DFT results

LC-ωPBE-D3(BJ)/SMD//B3LYP-D4 gives the cleavage of the B–F bond of [B(OH)3-F]⁻ by OH⁻ in water (dissociative reaction path, 1 M etchant, 3 added explicit waters) (remark: this method missed its lab check; continuum solvation is poor at so high a charge) a Gibbs energy of activation at 25 °C taken as the largest increase from the reactants or any preceding minimum of 66.2 kJ mol⁻¹ and a log10 of the Eyring rate constant per bond (s⁻¹) at 25 °C and 1 M etchant of 1.2.
LC-ωPBE-D3(BJ)/SMD//B3LYP-D4 gives the etch reaction in which H3PO4 in water breaks the Zn-O bond of Zn(OH)(H2O)2-OIn(OH)2(H2O) (a cluster mimicking IGZO, ITO or another oxide of In, Ga, Zn or Sn) (explicit solvation by 3 extra H2O, etchant conc. 1 M, alternate mechanism to the lowest found, via initial addition of the new ligand to the metal) (remark: this method missed its lab check; the metal has fewer neighbors than in many solids, so may react far more easily than its film; the metal may hold too few waters; ωB97M-V's barriers on metals are below measured ones; forms with a further bridge, which can be much lower, were left out) a Gibbs energy of activation at 25 °C taken as the largest increase from the reactants or any preceding minimum of 38.2 kJ mol⁻¹.
LC-ωPBE-D3(BJ)/SMD//B3LYP-D4 gives H2PO4⁻-induced Si–O bond scission in Si(CH3)3–OSiH3 (low-k OSG cluster model) in aqueous solution (with 3 extra water molecules treated explicitly, 1 mol L⁻¹ etchant, direct pathway involving no adduct) (remark: this method missed its lab check) a Gibbs energy of activation at 25 °C taken as the largest increase from the reactants or any preceding minimum of 119.5 kJ mol⁻¹ and a log10 of the Eyring rate constant per bond (s⁻¹) at 25 °C and 1 M etchant of -8.1.
LC-ωPBE-D3(BJ)/SMD//B3LYP-D4 gives the aqueous cleavage of the Ge-Ge bond of Ge(GeH3)(SiH3)(OH)-GeH3 (a cluster model of SiGe) by water (3 further explicit waters, in pure water, direct path with no adduct) (remark: this method missed its lab check; ωB97M-V's barriers for Ge and SiGe are far above those from measured etch rates) a Gibbs energy of activation at 25 °C taken as the largest increase from the reactants or any preceding minimum of 158.0 kJ mol⁻¹ and a log10 of the Eyring rate constant per bond (s⁻¹) in pure water at 25 °C of -14.9.
PBE0-D3(BJ)/SMD//B3LYP-D4 predicts that the aqueous cleavage of the Ge-O bond of GeH(GeH3)2-OH (a cluster model of germanium) by HF2⁻ (3 added explicit waters, c(etchant) = 1 mol/L, associative path instead of the lowest path located) (remark: this method missed its lab check; rough, as a constrained structure stands in for a saddle) has a Gibbs energy of activation at 25 °C taken as the largest increase from the reactants or any preceding minimum of 56.7 kJ mol⁻¹.
r2SCAN-D4/SMD//B3LYP-D4 gives the aqueous cleavage of the Ga-O bond of Ga(OH)2(H2O)-OGa(OH)2(H2O) (a cluster model of Ga2O3) by HF2⁻ with NH4⁺ (3 further explicit waters, etchant at 1 mol/L, its parts already together, a path on which the metal first binds the new group) (remark: this method missed its lab check; the metal has fewer neighbors than in many solids, so may react far more easily than its film; the metal may hold too few waters; ωB97M-V's barriers on metals are below measured ones; forms with a further bridge, which can be much lower, were left out) a Gibbs energy of activation at 25 °C taken as the largest increase from the reactants or any preceding minimum of 30.5 kJ mol⁻¹ and a log10 k (Eyring, per bond, k in s⁻¹, 25 °C, 1 M preassociated etchant) of 7.5.
ωB97M-V/C-PCM//B3LYP-D4 gives the aqueous oxidation of the Si-Si bond of SiH2(SiH3)-SiH3 (a cluster model of silicon) by ClO⁻ (3 further explicit waters, etchant at 1 mol/L, an alternative to the lowest path found, one-step oxidation) (remark: this method missed its lab check) a Gibbs energy of activation at 25 °C taken as the largest increase from the reactants or any preceding minimum of 58.9 kJ mol⁻¹.
ωB97M-V/SMD//B3LYP-D4 gives the aqueous-phase reaction of HO2⁻ with the silicon cluster model Si(SiH3)2(OH)-SiH3 that breaks the Si–Si bond but not the O–O bond (3 additional explicit water molecules, 1 M etchant, associative mechanism) (remark: this method missed its lab check) a Gibbs energy of activation at 25 °C taken as the largest increase from the reactants or any preceding minimum of 45.3 kJ mol⁻¹, a log10 of the Eyring rate constant per bond (s⁻¹) at 25 °C and 1 M etchant of 4.9 and a log_10 of the second-order transition-state theory rate constant per bond in M⁻¹ s⁻¹ (25 °C, dilute limit) of 7.4.
ωB97M-V/SMD//B3LYP-D4 gives wet-chemical Si-H bond oxidation by aqueous H2O2 in a SiH(GeH3)2-H cluster representing SiGe (3 additional explicit water molecules, 1 M etchant, single-step oxidation, alternative to the lowest pathway found) (remark: this method missed its lab check; a closed shell was kept, though an open one is lower; probably too high, as this functional overestimates saddles with a long O-O bond) a Gibbs energy of activation at 25 °C taken as the largest increase from the reactants or any preceding minimum of 184.5 kJ mol⁻¹.
r2SCAN-D4/SMD//B3LYP-D4 predicts that the aqueous-phase H3O⁺-promoted hydrolysis of the P–O linkage in PH(O)(OCH2CH3)-OCH2CH3 (3 additional explicit water molecules, 1 M etchant, associative mechanism) (remark: this method missed its lab check; a lower path may exist; probably too high, as the hydronium must stay beside the bond) has a Gibbs energy of activation at 25 °C taken as the largest increase from the reactants or any preceding minimum of 121.2 kJ mol⁻¹ and a log10 of the Eyring rate constant per bond (s⁻¹) at 25 °C and 1 M etchant of -8.4.
r2SCAN-D4/SMD//B3LYP-D4 predicts that the aqueous cleavage of the In-O bond of In(OH)2(H2O)-OGa(OH)2(H2O) (a cluster model of an oxide of In, Ga, Zn or Sn, such as IGZO or ITO) by H3PO4 (3 additional explicit waters, etchant concentration 1 mol/L, via initial coordination of the entering group to the metal) (remark: this method missed its lab check; the metal has fewer neighbors than in many solids, so may react far more easily than its film; the metal may hold too few waters; ωB97M-V's barriers on metals are below measured ones; forms with a further bridge, which can be much lower, were left out) has a Gibbs energy of activation at 25 °C taken as the largest increase from the reactants or any preceding minimum of 42.9 kJ mol⁻¹ and a log10 of the Eyring rate constant per bond (s⁻¹) at 25 °C and 1 M etchant of 5.3.
r2SCAN-D4/SMD//B3LYP-D4 gives OH⁻-mediated Si–Ge bond scission in the SiGe model cluster SiH(GeH3)2-GeH3 in water (3 additional explicit water molecules, 1 M etchant, associative mechanism) (remark: this method missed its lab check; ωB97M-V's barriers for Ge and SiGe are far above those from measured etch rates) a Gibbs energy of activation at 25 °C taken as the largest increase from the reactants or any preceding minimum of 55.2 kJ mol⁻¹ and a log10 of the Eyring rate constant per bond (s⁻¹) at 25 °C and 1 M etchant of 3.1.
PBE0-D3(BJ)/SMD//B3LYP-D4 predicts that the aqueous oxidation of the Ge-H bond of Ge(OH)3-H by H2O2 (3 further explicit waters, etchant at 1 mol/L, an alternative to the lowest path found, multistep oxidation) (remark: this method missed its lab check; ωB97M-V's barriers for Ge and SiGe are far above those from measured etch rates) has a Gibbs energy of activation at 25 °C taken as the largest increase from the reactants or any preceding minimum of 127.6 kJ mol⁻¹.
DLPNO-CCSD(T)/CBS//B3LYP-D4 plus ωB97M-V/SMD solvation predicts that aqueous-phase scission of the silicon–oxygen bond in Si(OH)F2-OSiH3 (a molecular model for SiO2) by HF (3 additional explicit water molecules, 1 M etchant, associative mechanism) (remark: this method missed its lab check) has a Gibbs energy of activation at 25 °C taken as the largest increase from the reactants or any preceding minimum of 46.0 kJ mol⁻¹ and a log10 of the Eyring rate constant per bond (s⁻¹) at 25 °C and 1 M etchant of 4.7.
LC-ωPBE-D3(BJ)/SMD//B3LYP-D4 gives the Si–N scission reaction between F⁻ and a water-solvated silicon nitride cluster (Si(OH)3-NHSiH3) (no further explicit waters, etchant at 1 mol/L, an alternative to the lowest path found, associative path) (remark: this method missed its lab check; with so few waters the separated reactants lie too high, so the etchant seems too reactive; ωB97M-V's Si-N barriers are far below those from measured etch rates) a Gibbs energy of activation at 25 °C taken as the largest increase from the reactants or any preceding minimum of 100.8 kJ mol⁻¹.
LC-ωPBE-D3(BJ)/SMD//B3LYP-D4 predicts that the aqueous cleavage of the Si-Si bond of Si(OSiH3)2(SiH3)-SiH3 (a cluster model of silicon under its native oxide) by water (pure water, 3 explicit water molecules added, direct reaction, no adduct formed) (remark: this method missed its lab check) has a Gibbs energy of activation at 25 °C taken as the largest increase from the reactants or any preceding minimum of 99.9 kJ mol⁻¹ and a log10 of the Eyring rate constant per bond (s⁻¹) in pure water at 25 °C of -4.7.